Simulation summary

[DFT-PBEsol] MgCoAgIn (P-42m): density of states within about 0.4 eV of the Fermi level = 0.648 states/eV per atom, spin polarisation near the Fermi level = -30.75 %, largest spin moment on one atom = 1.124 μB
[PET-OMAD-S (machine-learned potential)] ordered Cu2ZnSn0.5Ge0.5Se4 (C2): volume = 22 Å³ per atom
[BEEF-vdW] MnOBr (Pmmn): volume = 20 Å³ per atom
[GW (G₀W₀@HSE06)] ZrSeTe (I212121), +1% uniaxial deformation along [010], cell otherwise fixed: calculated smallest direct gap = 2.677 eV, median energy of the optical transitions = 5.089 eV
[DFT (r2SCAN)] Ni7Al (I4/mmm): density of states within about 0.2 eV of the Fermi level = 1.004 states/eV per atom, spin polarisation near the Fermi level = -60.41 %, largest spin moment on one atom = 0.680 μB
[DFT (r2SCAN)] β-quartz-type AlPO4: lattice constant a = 5.115 Å, lattice constant c = 11.26 Å, density = 2.382 g/cm³, mean distance to the nearest neighbour = 1.554 Å, shortest distance from Al to another atom = 1.729 Å; vs expt.: a = 5.029, c = 11.05 Å (high-quartz, high-temperature form); AlPO4 (berlinite (α-quartz type), P3121): density 2.618 g/cm³ (298 K, X-ray diffraction)
[HSE06+D3(BJ)] Sc2GeCl2 (R-3m) (remark: doubtful: it includes the strain energy of another functional's geometry): formation energy = -1.7 eV per atom
[PET-MAD-S 1.6 (machine-learned potential)] PtZrSnSe6 (P-31c) (remark: doubtful: it includes the strain energy of another functional's geometry): energy relative to the P312 order = -2.509 meV/atom
[hybrid DFT (HSE06)] K2CdGe (Cmcm), at 2 GPa: longest distance from K to its first shell of neighbours = 4.304 Å, change in volume = -9.333 %
[LAK] MgZn4Se2Te3 (R3m): calculated smallest direct gap = 1.430 eV
[DFT (r2SCAN)] SrPbHf2O6 (Imm2), +1.5% biaxial strain in the (100) plane: calculated smallest direct gap = 4.132 eV
[DFT-PBEsol] Nd2FeCrO6 (P4/mmm): formation energy = -2.5 eV per atom
[DFT-PBEsol] CsK2Cl3 (P-3m1): shear modulus (Hill average) = 8.65 GPa, Young's modulus (Hill average) = 22.18 GPa, elastic constant C11 = 27.13 GPa, elastic constant C12 = 9.54 GPa, elastic constant C13 = 13.57 GPa
[DFT (r2SCAN)] Mn3Pt5 (P4/mmm) (remark: not the ground state): density of states within about 0.2 eV of the Fermi level = 0.465 states/eV per atom, spin polarisation near the Fermi level = 18.79 %, shear modulus (Hill average) = 72.61 GPa, Young's modulus (Hill average) = 193.7 GPa, elastic constant C11 = 321.3 GPa, elastic constant C12 = 104.2 GPa
[DFT (r2SCAN)] LaYSbBi (R3m): formation energy = -1.3 eV per atom
[DFT-PBEsol] SrTiN2O8 (C2/c), -3.6% biaxial strain in (100), no Poisson relaxation: hole mass (harmonic mean over directions) = 1.455 m_e, energy relative to the unstrained cell = 24.31 meV/atom, mean in-plane stress, positive in tension = -9.390 GPa
[r2SCAN+D3(BJ)] ordered Mo0.5W0.5S1.75Te0.25 (P3m1): hole mass (harmonic mean over directions) = 1.152 m_e
[PET-OMat-S (machine-learned potential)] NaZnBiSb (I4/mmm): bulk modulus = 23 GPa
[rVV10] C4H3BrN2 (P21/c), at 4 GPa: lowest optical phonon at the zone centre (negative if imaginary) = 33.11 cm⁻¹
[PBEsol+DMFT] epsilon-NbN: largest lasting moment of a d shell in the paramagnet = 0.145 μB, largest instantaneous moment of a d shell = 1.594 μB, mass enhancement of the quasiparticles = 1.130
[HSEsol] Nb2IrGa3 (R-3m): density of states within about 0.2 eV of the Fermi level = 0.449 states/eV per atom
[DFT-PBEsol] Ti5In (Cmmm): density of states within about 0.2 eV of the Fermi level = 1.347 states/eV per atom
[DFT-PBEsol] CsAlS2 (C2/c): volume = 30 Å³ per atom
[hybrid DFT (HSE06)] Ta4Nb3 (P6/mmm): volume = 18 Å³ per atom
[DFT (r2SCAN)] Sc2ZnS (Cmcm): volume = 19 Å³ per atom
[DFT (r2SCAN)] ordered Hg0.75Cd0.25Se0.5Te0.5 (R3m), in the Hg3ZnSe2Te2 lattice: mean distance to the nearest neighbour = 2.677 Å, mean distance from the Cd site to its 4 nearest neighbours = 2.697 Å
[r2SCAN+D3(BJ)+SOC] Na2LaSbTe3S (Pm): hole mass (harmonic mean over directions) = 0.523 m_e
[hybrid DFT (HSE06)] AgAuCdSiS4 (I-4): formation energy = -0.5 eV per atom
[DFT (r2SCAN)] CaGdSeS (P4mm) (remark: not the ground state): density of states within about 0.2 eV of the Fermi level = 0.363 states/eV per atom, spin polarisation near the Fermi level = -17.09 %, shear modulus (Hill average) = 45.93 GPa, Young's modulus (Hill average) = 113.3 GPa, elastic constant C11 = 126.5 GPa, elastic constant C12 = 66.98 GPa
[evGW@r2SCAN] AgC6F5 (Cmcm), +1.12% shear strain between [001] and [100]: calculated smallest direct gap = 6.142 eV
[DFT (LDA)] ordered Hg0.5Zn0.5S (P63mc), in the HgZnSe2 lattice (remark: doubtful: the gap is so narrow that the bands may be crossed or inverted): calculated smallest direct gap = 0.097 eV
[hybrid DFT (HSE06)] wolframite-type MnMoO4, -2.25% equibiaxial strain in (001): calculated band gap = 1.4 eV